indium dopant replacing silicon at site 4 of atomic plane 3 (coordinated by 4 Si) at the interface between silicon and amorphous Ti₀.₅₀Si₀.₅₀, sample 14
functional: PET-MAD (a learned potential, unrelaxed)
ΔE_seg (bulk reference): -0.455 eV

insertion reaction of SiF₂ with the H₃Ge–OSiH₃ σ bond
functional: CCSD(T) (PySCF, basis: jun-cc-pV(T+d)Z, spin orbit: False, threshold: 0.0002)
binding energy Eb of the complex: 40.10 kJ mol⁻¹
insertion barrier relative to separated reactants: -4.43 kJ mol⁻¹
net energy change from reactants to products: -241.52 kJ mol⁻¹

Ge hopping along Si⁰-Si²⁺-O at a Si(001)/SiO2 interface, model A (entry 3: Si-Si 2.40 Å, Si-O-Si 126°) at -2.0% strain
functional: PET-MAD (a learned potential)
reaction energy of the hop: -0.324 eV
Em: 0.0912 eV

silicon migration pathway O–Si(IV)–O at the interface between (001) silicon and SiO₂ (model A, around site 16, 140° and 162° Si–O–Si angles)
functional: hybrid DFT (HSE06)
formation energy referenced to the atom in crystalline Si: 2.78 eV
reaction energy of the hop: 1.15 eV
Em: 2.30 eV

O/Be(0001) at -0.8% strain
functional: the mean of r2SCAN and BEEF-vdW
remark: the structure didn't stay intact
O adatom adsorption energy (1/4 ML): -3.88 eV
adsorption energy E_ads of the O added between 1/4 and 1/2 ML: -3.59 eV
adsorption energy of oxygen on increasing the coverage from 1/2 to 1 ML: -1.12 eV
O–surface stretching frequency at 1/4 ML: 500 cm^-1
energy of surface–subsurface layer interchange in the presence of chemisorbed O: 0.00 eV/atom

Cu Σ5(310) GB with interstitial C (site 1) in a 2× supercell
functional: PET-MAD (a learned potential)
ΔE_seg per defect: -0.736 eV
grain boundary energy per unit area: 0.658 J/m²
grain-boundary free volume: 0.377 Å

Σ19(331) Rh grain boundary with H at interstitial site 2 and P at the tight substitutional site
functional: PET-MAD (a learned potential)
ΔE_seg per defect: -0.408 eV
grain-boundary free volume: 1.22 Å

S hopping along Si⁴⁺-O-S(for Si⁴⁺) in amorphous SiO2, model A (across 31: Si-O-Si 142°)
functional: HSE06 (VASP, on relaxed structures)
formation energy referenced to the atom in crystalline Si: 1.31 eV
reaction energy of the hop: -1.35 eV

oxygen adlayer formed by 1000 langmuirs of O₂ at 250 K on Pt(111) strained by +2%
functional: kinetic Monte Carlo on r2SCAN (our DFT code)
coverage of adsorbed oxygen: 0.25 ML

Ru (10-15) GB structure 2 with S_i at site 1
functional: PET-MAD (a learned potential)
ΔE_seg per defect: -1.13 eV
grain boundary energy per unit area: 1.15 J/m²
grain-boundary free volume: 0.548 Å

amorphous Ni₀.₅₀(Si,Ge)0.50 contact on Si₀.₅Ge₀.₅ (sample 4) with B in place of the plane-2 Si atom at site 4 (adjacent to 1 Ni, 2 Ge and 2 Si)
functional: r2SCAN (VASP, relaxed)
ΔE_seg (bulk reference): 0.105 eV
electron Schottky barrier shift ΔφBn: 0.214 eV
extra volume due to the impurity atom: -12.0 Å^3

arsenic dopant replacing silicon at site 1 of atomic plane 4 (coordinated by 4 Si) at the interface between silicon and amorphous Co₀.₅₀Si₀.₅₀, sample 1
functional: HSE06 with spin–orbit coupling
ΔE_seg (bulk reference): -0.841 eV
electron Schottky barrier shift ΔφBn: -0.654 eV

oxygen on Ni(111) at +2% strain
functional: the mean of r2SCAN and BEEF-vdW
O adatom adsorption energy (1/4 ML): -2.47 eV
adsorption energy E_ads of the O added between 1/4 and 1/2 ML: -1.58 eV
adsorption energy of oxygen on increasing the coverage from 1/2 to 1 ML: -0.111 eV
Φ(1/4 ML) − Φ(clean): 0.90 eV
O–surface stretching frequency at 1/4 ML: 481 cm^-1
energy of surface–subsurface layer interchange in the presence of chemisorbed O: 0.00 eV/atom

substitutional phosphorus impurity at the amorphous-Ti₀.₅₀Ge₀.₅₀-on-Ge contact (sample 1, atomic plane 1, Ge site 3, first shell of 2 Ti and 3 Ge)
functional: r2SCAN (VASP, relaxed)
ΔE_seg (bulk reference): -0.838 eV
electron Schottky barrier shift ΔφBn: -0.145 eV
extra volume due to the impurity atom: -3.06 Å^3

atom of beryllium migrating along Si(0)–Si(II)–O at the model A (001) Si–SiO₂ interface (entry 12, 2.33 Å Si–Si bond, 138° Si–O–Si angle)
functional: PET-MAD (a learned potential)
reaction energy of the hop: 0.046 eV
Em: 0.76 eV

O/Cu(111) at +1% strain
functional: HSE06 (our DFT code)
O adatom adsorption energy (1/4 ML): -1.18 eV
adsorption energy E_ads of the O added between 1/4 and 1/2 ML: 0.121 eV
adsorption energy of oxygen on increasing the coverage from 1/2 to 1 ML: 1.68 eV

boron dopant replacing silicon at site 1 of atomic plane 3 (coordinated by 4 Si) at the interface between silicon and amorphous Hf₀.₅₀Si₀.₅₀, sample 1
functional: r2SCAN (VASP, relaxed, spin orbit: False)
ΔE_seg (bulk reference): -0.522 eV
electron Schottky barrier shift ΔφBn: 0.585 eV
extra volume due to the impurity atom: -11.2 Å^3

substitutional gallium impurity at the a-Ti₀.₅₀(Si,Ge)0.50-on-Si₀.₅Ge₀.₅ contact (sample 1, atomic plane 3, Si site 1, first shell of 2 Ge and 2 Si)
functional: r2SCAN (our DFT code, unrelaxed)
ΔE_seg (bulk reference): -0.241 eV
electron Schottky barrier shift ΔφBn: 0.615 eV

Σ17(530) grain boundary in Mo (structure 2) with B at interstitial sites 1 and 2
functional: PET-MAD (a learned potential)
ΔE_seg per defect: -2.78 eV
grain boundary energy per unit area: -1.12 J/m²
grain-boundary free volume: 0.480 Å

O_ads on Os/Ir(111) capped with one monolayer of Al
functional: the mean of r2SCAN and BEEF-vdW
O adatom adsorption energy (1/4 ML): -4.84 eV
adsorption energy E_ads of the O added between 1/4 and 1/2 ML: -4.78 eV
adsorption energy of oxygen on increasing the coverage from 1/2 to 1 ML: -4.92 eV
Φ(1/4 ML) − Φ(clean): 0.28 eV
O–surface stretching frequency at 1/4 ML: 480 cm^-1
energy of surface–subsurface layer interchange in the presence of chemisorbed O: 0.97 eV/atom

substitutional phosphorus impurity at the a-Ti₀.₅₀(Si,Ge)0.50-on-Si₀.₅Ge₀.₅ contact (sample 3, atomic plane 2, Si site 2, first shell of 2 Ge and 2 Si)
functional: a tunnelling model on r2SCAN (VASP, relaxed)
log10 of the specific contact resistivity in Ω·cm²: -9.14

B_Ge substitutional defect with 3 Ti, 1 Ge and 2 Si nearest neighbors at site 3 in plane 1 of Si₀.₅Ge₀.₅/a-Ti₀.₆₂(Si,Ge)0.38 interface sample 3
functional: a tunnelling model on r2SCAN (VASP, relaxed)
log10 of the specific contact resistivity in Ω·cm²: -9.09

oxygen on Al(111) at -4.5% strain
functional: the mean of r2SCAN and BEEF-vdW
O adatom adsorption energy (1/4 ML): -4.37 eV
adsorption energy E_ads of the O added between 1/4 and 1/2 ML: -4.37 eV
adsorption energy of oxygen on increasing the coverage from 1/2 to 1 ML: -4.63 eV
Φ(1/4 ML) − Φ(clean): 0.04 eV
O–surface stretching frequency at 1/4 ML: 428 cm^-1
energy of surface–subsurface layer interchange in the presence of chemisorbed O: 0.00 eV/atom

C jump along Ge–O–Si(IV) (substitutional Ge at one Si(IV) site) in amorphous SiO₂ model A (across 31: Si–O–Si = 142°)
functional: HSE06 (VASP, on relaxed structures, arrangements: 3)
formation energy referenced to the atom in crystalline Si: 3.76 eV
reaction energy of the hop: 0.704 eV

oxygen on Cu_ML/Ru(0001)
functional: BEEF-vdW (Quantum ESPRESSO)
O adatom adsorption energy (1/4 ML): -1.70 eV
adsorption energy E_ads of the O added between 1/4 and 1/2 ML: -0.629 eV
adsorption energy of oxygen on increasing the coverage from 1/2 to 1 ML: 0.729 eV
Φ(1/4 ML) − Φ(clean): 1.06 eV
O–surface stretching frequency at 1/4 ML: 404 cm^-1

Σ19(116) Ir grain boundary in its second form containing a compressed-site monovacancy
functional: DFT (r2SCAN)
ΔE_seg per defect: -1.15 eV
grain boundary energy per unit area: 1.99 J/m²
grain-boundary free volume: 0.358 Å
specific resistance γR: 0.4728 fΩ m²

Pb hopping along O-Ge(for Si⁴⁺)-O at a Si(110)/SiO2 interface, model D (around 32: Si-O-Si 158° and 128°)
functional: HSE06 (VASP, on relaxed structures, arrangements: 3, test path: True)
formation energy referenced to the atom in crystalline Si: 1.48 eV
Em: 0.221 eV

C-doped Mo Σ3(112) GB (substitution at the open site, 2-fold cell)
functional: PET-MAD (a learned potential)
ΔE_seg per defect: 1.05 eV
grain-boundary free volume: 0.592 Å

Σ19(116) grain boundary in Mo with S for its roomy atom and S for its tight atom
functional: PET-MAD (a learned potential)
ΔE_seg per defect: -1.75 eV
grain boundary energy per unit area: 0.0388 J/m²
grain-boundary free volume: 1.13 Å

O→O hop of Na across Pb_Si (Pb for Si⁴⁺) in a-SiO₂ (model D, site 17, θ(Si–O–Si) = 116°, 177°)
functional: PET-MAD (a learned potential)
formation energy referenced to the atom in crystalline Si: -4.86 eV
reaction energy of the hop: 0.333 eV

Σ13(510) copper grain boundary with the host atom at the small-volume site replaced by sulfur in a cell enlarged by a factor of 2
functional: PET-MAD (a learned potential)
ΔE_seg per defect: -0.575 eV
grain-boundary free volume: 0.431 Å

Zn diffusion along Si⁴⁺–O–Si⁴⁺ in a-SiO₂ (model B, crossing 44, ∠Si–O–Si = 151°) at strain ε = +12.0%
functional: PET-MAD (a learned potential)
reaction energy of the hop: 0.604 eV
Em: 2.85 eV